Simulation summary

Calculations on CaAlIn (I4/mmm, No. 139) with PBEsol yield an E_f of -0.30 eV/atom.
Calculations on BeMg3Te4 (Cm, No. 8) (-1.5% uniaxial strain along [010]) with r2SCAN (remark: without LO-TO splitting) yield a highest-frequency Γ mode without LO–TO splitting of 427 cm-1.
Calculations on ordered Zn0.5Cd0.5N6 (P1, No. 1) with HSE06 yield a calculated E_g (direct) of 4.290 eV.
Calculations on NbW (Pmm2, No. 25) with r2SCAN yield a density of 13.38 g/cm³, an average nearest-neighbor distance ⟨d_NN⟩ of 2.629 Å, a unit cell dimension a of 5.140 Å, a unit-cell parameter b of 5.187 Å, a unit-cell edge length c of 5.152 Å and a d_avg (Nb site to first-shell neighbours) of 2.976 Å.
With HSE06, we obtain for Rb3LuCl6 (R-3) a lowest optical phonon frequency at Γ (imaginary shown as negative) of 46.44 cm-1.
With r2SCAN+rVV10, we obtain for Sc6Au4AlIn (I4/mmm, No. 139) an E_f of -0.75 eV/atom.
With vdW-DF2, we obtain for Sr3Al (P4/mmm, No. 123) an ab-plane ρ × λ of 22.22 10⁻¹⁶ Ω m² and a ρλ product along [001] of 22.22 10⁻¹⁶ Ω m².
Calculations on TaMo2VSi4 (Pmm2, No. 25) with PET-MAD-S 1.6 (machine-learned potential) (remark: doubtful: it relaxed to a cell whose proportions differ from the given one's by over 8%) yield an E_f of -0.21 eV/atom.
Calculations on Sc4Sb3S (Cmmm, No. 65) with r2SCAN yield a N(E) within ~0.2 eV of E_F of 0.311 states/eV per atom.
With WC, we obtain for TiFeNiAl (F-43m, No. 216) (+4.5% biaxial strain in the (001) plane) a net spin moment of 0.12 μ_B/atom.
With PBEsol, we obtain for ordered MoSi0.5Ge0.5 (Pmmm, No. 47) (remark: without LO-TO splitting) a highest-frequency Γ mode without LO–TO splitting of 350 cm-1.
Calculations on V2Al5Zn (Cmmm) with BLYP (remark: doubtful: it includes the strain energy of another functional's geometry) yield an E_f of -0.21 eV/atom.